Calculated properties

| crystal | space group | case | theory | remark | result | measured |
|---|---|---|---|---|---|---|
| CoCrAs2 | Pmn21 | (100) surface, 3.5 Å film | HSEsol | - | calculated electronic band gap 0.00 eV | - |
| In$_6$Co$_4$Ca | I$\bar{4}$2m, tetragonal | - | HSE | doubtful: it includes the strain energy of another functional's geometry | ΔH$_f$ -0.14 eV atom⁻¹ | - |
| Sn$_3$Ge$_3$Se$_4$Te$_2$ | Cm, monoclinic | As dopant on a Te site (As$_{Te}$) (next to 4 Ge and 2 Sn), 12.5% As doping | HSE | - | calculated largest E$_g$ near the Fermi energy 0.444 eV; calculated electronic gap between occupied and empty levels 0.000 eV | - |
| HfRuCo2B | P2/m | - | PBEsol+DMFT | - | largest lasting magnetic moment of any d shell in the paramagnetic regime 0.298 Bohr magnetons; largest instantaneous d-electron local moment 1.448 Bohr magnetons | - |
| CoPtGe | P3m1, trigonal | - | GGA-PBEsol | - | elastic stiffness coefficient c$_{13}$ 151.6 GPa; elastic stiffness coefficient c$_{33}$ 135.8 GPa; elastic stiffness coefficient c$_{44}$ 49.50 GPa; highest spin magnetic moment among all atomic sites 0.185 Bohr magnetons; Voigt-Reuss-Hill Poisson ratio ν$_{VRH}$ 0.387; longitudinal wave speed c$_L$ in a polycrystal 4.033 km/s | - |
| Mg2LaPrPt2In6 | Pmm2 | - | GGA-PBEsol | - | electronic DOS in a window of about ±0.4 eV centered on the Fermi energy 0.713 states/eV per atom; DOS spin polarization near E$_F$ 65.69 %; highest spin magnetic moment among all atomic sites 2.129 Bohr magnetons; excess enthalpy over a mechanical mixture of Pmma MgLaPtIn$_3$ and Pmma MgPrPtIn$_3$ -1.055 meV per atom | - |
| ZrSc$_4$N$_5$(010) surface | Immm, orthorhombic | 8.9 Å thick film | HSE | doubtful: it includes the strain energy of another functional's geometry | surface energy per unit area 1.41 J/m² | - |
| SnZnCu$_2$O$_4$ | Pmm2, orthorhombic | Ga dopant on a Zn site (Ga$_{Zn}$), substitution level 1/4 | rVV10 | doubtful: the cells may be in different spin or electronic states, so their differences needn't come from the stated change | substitution energy E$_{sub}$ -0.41 eV | - |
| CdAg$_2$GeTeS$_3$ | P1, triclinic | - | revPBE0 | doubtful: it includes the strain energy of another functional's geometry | excess enthalpy over a mechanical mixture of I$\bar{4}$ Ag$_2$CdGeTe$_4$ and I$\bar{4}$ Ag$_2$CdGeS$_4$ 20.52 meV per atom | - |
| CuYMg$_4$ | Cmmm, orthorhombic | Ca dopant on a Mg site (Ca$_{Mg}$) (site 6 of 6), substitution level 1/32 | GGA-PBEsol | - | substitution energy E$_{sub}$ 0.29 eV | - |
| phi-In$_2$Ag | - | Na dopant on an In site (Na$_{In}$), substitution level 1/16 | HSEsol | - | electronic DOS in a window of about ±0.4 eV centered on the Fermi energy 0.341 states/eV per atom | - |
| AgPdY$_2$(110) surface | P4/mmm, tetragonal | 5.0 Å thick film | GGA-PBEsol | - | work function φ 3.07 eV | - |
| Al(001) surface | Fm$\bar{3}$m, cubic | 10.0 Å thick film | PET-OMAD-S (machine-learned potential) | - | surface energy per unit area 1.07 J/m² | Al (Fm-3m): mean surface energy 0.98 J/m² |
| ZnHgMg$_2$S$_4$(100) surface | I$\bar{4}$2m, tetragonal | 11.3 Å thick film | HSE | - | calculated lowest direct band-gap energy E$_{dir}$ 3.008 eV | - |
| Pd$_2$Y$_7$S$_2$(010) surface | Imm2, orthorhombic | 14.9 Å thick film | HSE | - | calculated electronic band gap 0.00 eV | - |
| ZnIn2Se4 | P3m1 | sheet, 2 layers | r²SCAN+rVV10 | doubtful: the k-mesh, or the interpolation on it, may be too coarse | work function φ 6.80 eV | - |